Simulation summary

| compound | symmetry | case | method | remark | result | measured |
|---|---|---|---|---|---|---|
| HfZrTaSe6 | - | neutral Se-site vacancy (next to 2 Ta and 1 Zr) in a sheet, calculated in a cell of 27 atoms | DFT (PBE) | - | density of states N(E) averaged over approximately E_F ± 0.4 eV 0.337 states/eV per atom | - |
| LaSi2TaO8 | I-4m2, tetragonal | (1 0 0) surface, 6.9 Å thick film | DFT (PBE) | - | specific surface energy 0.42 J/m2 | - |
| NbMoReS6 | - | sheet | r2SCAN+D3(BJ) | - | E_vac − E_VBM 5.83 eV | - |
| tetragonal Zn2TiO4 | - | - | MACE-MPA-0 (machine-learned potential) | - | ΔH_f -2.25 eV atom⁻¹ | formation enthalpy = -1649.8 kJ/mol, or -2.4427 eV/atom (tetragonal, 298 K) |
| W5Mo | Cmmm | (010) surface, 6.8 Å film | EAM (force field) | - | specific surface energy 2.50 J/m2 | - |
| Ba3SrH6N2Se12 | P-6, hexagonal | - | PET-MAD-S 1.6+D3(BJ) (machine-learned potential) | doubtful: the cell and its end members may not have kept one structure | ΔE_mix vs. P-62m Ba2H3NSe6 and P-62m Sr2H3NSe6 1.853 meV per atom | - |
| rock-salt ZrN | Fm-3m | Pb substituting for Zr, 1 in 16 | r2SCAN meta-GGA | doubtful: it includes the strain energy of another functional's geometry | ΔE_sub 6.90 eV | - |
| MgS | - | (001) surface slab, ≈10-Å-thick layer | r2SCAN meta-GGA | - | CBM depth below vacuum 2.27 eV | - |
| Pt4GeSi | C2/m, monoclinic | substitutional Zn impurity at the Si site, 1 in every 4 substituted | DFT (PBE) | - | lattice parameter a 7.126 angstrom; lattice constant b 4.113 angstrom; cell parameter along the c axis 7.134 angstrom; mean distance between the dopant and its 8 nearest neighbours 2.555 angstrom; atomic volume change ΔΩ/Ω_0 0.033 % | - |
| KInS2 | R-3m | neutral F interstitial, 28-atom cell | DFT (PBE) | - | largest displacement magnitude among host-lattice atoms 0.355 angstrom | - |
| HfZrSi2O8 | I-4m2, tetragonal | neutral O-site vacancy (site 1 of 2), calculated in a cell of 36 atoms | DFT (PBE) | - | calculated largest energy gap near the Fermi level 2.661 eV; calculated occupied-unoccupied gap 2.661 eV | - |
| FePtNi2 | Imma, orthorhombic | - | MACE-MPA-0 (machine-learned potential) | - | polycrystalline shear modulus in the Voigt-Reuss-Hill approximation 102.0 GPa; Young's modulus (Voigt–Reuss–Hill average) 264.4 GPa; ν_H 0.296; longitudinal sound velocity v_l (polycrystalline) 5.390 km s⁻¹; polycrystalline transverse sound velocity 2.899 km s⁻¹; θ_D from the mean sound velocity 414.1 K | - |
| alpha-Ga2O3 | R-3c | As substituting for O, 8.33% As | HSE06@PBE | doubtful | calculated largest energy gap near the Fermi level 0.934 eV | undoped Ga2O3 (α, corundum, R-3c): band gap = 5.1 eV |
| CoSbS | P213, cubic | substitutional P impurity at the S site, 1 in every 8 substituted | r2SCAN meta-GGA | - | ΔE_sub 1.01 eV | - |
| Ni2GeSi | Pmc21, orthorhombic | (0 1 0) surface, 16.9 Å thick film | DFT (PBEsol) | - | avg. NN distance r_NN 2.286 angstrom; separation of the film's two opposite outermost atomic planes 15.43 angstrom; shortest interatomic distance 2.216 angstrom | - |
| Ga2SeS | - | neutral Se on the S site in a sheet, calculated in a cell of 36 atoms | DFT (PBE) | doubtful | CBM depth below vacuum 4.09 eV | - |
| Ga5AlAs6 | P3m1, trigonal | neutral native Al interstitial, calculated in a cell of 36 atoms | DFT (PBEsol) | - | largest displacement magnitude among host-lattice atoms 2.561 angstrom | - |
| Cu3Au-type TiZn3 | - | (1 1 1) surface, 6.7 Å thick film | LDA (VWN) | - | calculated bandgap 0.00 eV | - |
| La5YO9 | Cm, monoclinic | substitutional F impurity at the O site (site 1 of 9), 1 in every 18 substituted | DFT (PBEsol) | - | ΔE_sub 0.71 eV | - |
| Zr2TeSSe2 | - | freestanding sheet | RPBE | doubtful | electron work function 4.96 eV | - |
| W2MoSi6 | C222, orthorhombic | (0 0 1) surface, 6.6 Å thick film | HSE06 hybrid DFT | - | electron work function 4.41 eV | - |
| PdSeS | Pca21, orthorhombic | (1 0 0) surface, 11.5 Å thick film | HSE06 hybrid DFT | - | calculated bandgap 0.58 eV | bulk PdSeS (PdS2 type): band gap = 0.65 eV |
| trigonal BaSi2 | P-3m1, trigonal | neutral Si-site vacancy, calculated in a cell of 54 atoms | DFT (PBE) | - | density of states N(E) averaged over approximately E_F ± 0.4 eV 0.365 states/eV per atom | - |
| MgIn | - | (110) surface slab, slab thickness ca. 9 Å, Miller indices {100} referred to the underlying cubic lattice | DFT (PBE) | - | density of states N(E) averaged over approximately E_F ± 0.2 eV 0.482 states/eV per atom | - |
| BiSbSeTe2 | C2/m, monoclinic | freestanding sheet, thickness 1 layer | HSE06 hybrid DFT | - | E_vac − E_VBM 5.37 eV | - |
| Cs4Hg2TeS3 | Pm, monoclinic | - | PBE+D3(BJ) | doubtful | orientationally averaged effective hole mass (harmonic average) 1.270 m_e | - |
| Ni4As3Bi | Imm2, orthorhombic | (1 0 0) surface, 5.5 Å thick film | DFT (PBEsol) | - | avg. NN distance r_NN 2.335 angstrom; separation of the film's two opposite outermost atomic planes 4.117 angstrom; shortest interatomic distance 2.231 angstrom | - |
| InGaP2 | P3m1, trigonal | (11-20) surface, 6.0 Å thick film | DFT (PBEsol) | - | CBM depth below vacuum 4.50 eV | - |
| Nb2CrB2 | P4/mbm, tetragonal | - | DFT (PBE) | - | density of states N(E) averaged over approximately E_F ± 0.4 eV 0.362 states/eV per atom | - |
| PtPdGeSi | Pmc21 | (010) surface, 6.1 Å film | DFT (PBEsol) | - | specific surface energy 1.75 J/m2 | - |
| RuMoIr2Si8 | P2/m, monoclinic | - | PW91 | doubtful: it includes the strain energy of another functional's geometry | ΔH_f -0.20 eV atom⁻¹ | - |
| CrMnAlSb | P21, monoclinic | (0 0 1) surface, 5.0 Å thick film | PET-OMat-S (machine-learned potential) | - | specific surface energy 0.82 J/m2 | - |